crystal, symmetry, case, functional, remark, result
FeGe2, P42/mnm, -, rSCAN, -, energy of formation 0.13 eV per atom
NbPt4Se8Te2, "P3m1, #156", +2.4% (0001) biaxial strain, r2SCAN+D3(BJ), -, strain normal to the (0001) plane -4.380 %
Zr3Pd4As4, "I-42m, #121", -, HSE, -, calculated smallest direct gap 1.216 eV
ScAl3N4, "P-43m, #215", -, PET-MAD-S 1.6 (machine-learned potential), -, shear modulus (Hill average) 92.98 GPa; Young's modulus (Hill average) 238.2 GPa; elastic constant C11 255.0 GPa; elastic constant C12 144.7 GPa; elastic constant C44 131.9 GPa; Poisson's ratio (Hill average) 0.281
Pb7S5Se2, C2/m, -, r2SCAN+rVV10, -, calculated smallest direct gap 0.639 eV
Li4CuBr5, R3m, +1% uniaxial strain along [11-20], GGA-PBEsol, -, "hole mass (harmonic mean over directions) 1.068 m_e; energy relative to the unstrained cell 0.143 meV/atom; uniaxial stress, positive in tension 0.218 GPa"
KBaHgBi, F-43m, -, r²SCAN, -, mean electron mass 0.20 electron masses
SrPbHf2O6, "Imm2, #44", -0.75% (100) biaxial strain, HSE, -, longest distance from O to its first shell of neighbours 2.081 Å; strain normal to the (100) plane 0.513 %
K2NiPbO4, "P2/m, #10", -, r²SCAN, -, density 6.070 g/cm³; mean distance to the nearest neighbour 2.264 Å; lattice constant a 5.559 Å; lattice constant b 3.326 Å; lattice constant c 6.308 Å; β of the conventional cell 106.8 °
Os2Ir, "C2/m, #12", cell parameters taken from Fe2Ir, v2-sregTM, "doubtful: a control may not isolate what it is meant to, or may not be quite as described", density of states within about 0.2 eV of the Fermi level 0.690 states/eV per atom
WPtNi2Al4, "R3m, #160", +1.5% uniaxial strain parallel to [11-20], EAM (force field), -, volume 15.0 Å³ per atom
AgCu2Cl4, "P-42m, #111", at a pressure of 1 GPa, AM05, -, volume 22.5 Å³ per atom
RbBaP, "F-43m, #216", -, r²SCAN, -, median energy of the optical transitions 3.712 eV
CoNi4, "I4/m, #87", -, MACE-MPA-0 (machine-learned potential), without LO-TO splitting, top optical phonon 254 cm⁻¹
TaNb6WC4, "P3m1, #156", -0.5% (0001) biaxial strain, HSE, -, calculated band gap 0.00 eV
CsCl-type PtAl, -, -, r²SCAN, -, volume 14.4 Å³ per atom